Simulation summary

Cs3In2H4 (C2/c) by r2SCAN+rVV10 => main component V_zz of the EFG tensor at In -12.1 ×10²¹ V/m², asymmetry parameter η of the In EFG tensor 0.55, In quadrupolar coupling magnitude 226 MHz, position of the highest-frequency peak in the indium NQR spectrum 36.7 MHz
CuZnP2O7 (P21/c) by HSE06 => computed smallest valence-to-conduction band separation at the same k-point 4.29 eV
ScHfSnC (P63mc) by r2SCAN => main component V_zz of the EFG tensor at Sc 1.26 ×10²¹ V/m², asymmetry parameter η of the Sc EFG tensor 0.00, Sc quadrupolar coupling magnitude 6.72 MHz, position of the highest-frequency peak in the scandium NQR spectrum 1.44 MHz, main component V_zz of the EFG tensor at Hf 10.3 ×10²¹ V/m², asymmetry parameter η of the Hf EFG tensor 0.00
FeAl (Cmmm) by r2SCAN => ρλ product along the least favorable axis 34.3 ×10⁻¹⁶ Ω m²
Ga(NO2)(NO3)4 (C2) by r2SCAN => r²SCAN energy gap without spin-orbit interaction 2.18 eV
HfV4B2 (Cmmm) by r2SCAN => C11 294 GPa, C12 96.8 GPa, C13 221 GPa, C22 434 GPa, C23 88.3 GPa, C33 287 GPa
TaFeIrPt (Pmmm) by r2SCAN => absorptive part ε_2 of the interband dielectric function averaged from 800 to 2500 nm 21
Ti4NbMn (C2/m) by r2SCAN => minimum Ti–Mn interatomic distance 2.42 Å, minimum Nb–Mn interatomic distance 2.75 Å